compound & space group & case & theory & remark & formation energy [eV per atom] & expt. \\
\hline
wurtzite MgO & No. 186 & - & DFT (PBEsol) & - & -2.71 & MgO (Fm-3m): formation enthalpy = -601.6 kJ/mol \\
Ga2Al2GeO8 & Cm & - & DFT (PBE) & - & -2.24 & - \\
NbZr2TiO8 & P-4m2 & - & DFT (PBE) & - & -3.01 & - \\
monoclinic In2Pd3Ag3Au2 & No. 6 & Pm chemical order, 42% hetero-pairs & PET-OMAD-S (machine-learned potential) & - & -0.12 & - \\
Ag2AuSn & Pmmn & - & DFT (PBE) & doubtful: it includes the strain energy of another functional's geometry & -0.02 & - \\
tetragonal NbAlSr2O6 & No. 123 & - & DFT-LDA & doubtful: it includes the strain energy of another functional's geometry & -3.57 & - \\
FeCoB & Fmmm & - & DFT (PBE) & - & -0.27 & - \\
trigonal NiPtRu2 & No. 156 & - & DFT (PBE) & - & 0.03 & - \\
SnSiS4 & C2 & - & SevenNet-l3i5 (machine-learned potential) & - & -0.42 & - \\
tetragonal ScGaO3 & No. 140 & - & r2SCAN meta-GGA & - & -2.12 & - \\
PX-phase TiPbO3 & - & - & SevenNet-0 (machine-learned potential) & - & -2.37 & TiPbO3 (distorted CaTiO3 type, P4mm): formation enthalpy = -2.485 eV/atom (298 K) \\
trigonal ZrSi2CGe2 & No. 156 & - & DFT (PBE) & doubtful: it includes the strain energy of another functional's geometry & 0.14 & - \\
Zn2HgSTe2 & P3m1 & - & r2SCAN meta-GGA & - & -0.42 & - \\
monoclinic Nb2Ta2AsP3 & No. 8 & - & DFT (PBEsol) & - & -0.96 & - \\
rhombohedral Al2GaIn4Sb7 & No. 160 & - & PBE+D2 & doubtful: it includes the strain energy of another functional's geometry & 0.10 & - \\
WMoSe3Te & P3m1 & - & r2SCAN meta-GGA & doubtful: it includes the strain energy of another functional's geometry & -0.54 & - \\
cubic Al4AsN3 & No. 215 & - & DFT (PBE) & - & -0.79 & - \\
tetragonal Pb2SSe & No. 123 & - & SevenNet-l3i5 (machine-learned potential) & - & -0.55 & - \\
Ag2F3 & R-3c & - & revPBE & doubtful: it includes the strain energy of another functional's geometry & -0.93 & - \\
tetragonal Si3GeO8 & No. 123 & - & r2SCAN meta-GGA & - & -1.49 & - \\
Ba2F3Cl & R3m & - & r2SCAN meta-GGA & doubtful: it includes the strain energy of another functional's geometry & -3.82 & - \\
tetragonal BaNa2NI & No. 123 & - & DFT (PBEsol) & - & -0.62 & - \\
tetragonal WHfS4 & No. 115 & - & r2SCAN meta-GGA & - & -0.72 & - \\
tetragonal NiTiSi2 & No. 123 & - & DFT (PBEsol) & - & -0.59 & - \\